{"formula": "HfNi5Al4", "sg": "#123", "xc": "MACE-MPA-0 (machine-learned potential)", "remark": "without LO-TO splitting", "highest Γ-point phonon frequency [cm⁻¹]": 339}